{"compound": "orthorhombic Br3Y", "space_group": "Pmmn", "method": "PBEsol", "remark": "doubtful", "reciprocal of the direction-averaged inverse hole effective mass [m_0]": 1.482}